We ran PBEsol on magnesium silicon diphosphide (MgSiP₂) (No. 33) (lattice parameters set to MgSiAs₂ values) and found that its nearest-neighbor distance averaged over all atoms is 2.388 Å and its average distance from the P site to its 4 nearest neighbors is 2.493 Å.
We ran LDA on Pt (Fm-3m) (+2.4% biaxial strain in the (111) plane, other dimensions held) and found that its nearest-neighbor distance averaged over all atoms is 2.781 Å, its distance from platinum to the closest atom in its first coordination shell is 2.781 Å and its longest Pt bond length in the first coordination shell is 2.825 Å.
We ran PBE on B2NAs (R3m) (on the lattice of B2NP) and found that its nearest-neighbor distance averaged over all atoms is 1.671 Å and its average distance from the As site to its 4 nearest neighbors is 1.917 Å.
We ran PBEsol on In₂Ga₃As₅ (No. 5) ([100] axis strained by -3.6%, remaining dimensions unchanged) and found that its nearest-neighbor distance averaged over all atoms is 2.456 Å, its distance from gallium to the closest atom in its first coordination shell is 2.418 Å and its longest Ga bond length in the first coordination shell is 2.443 Å.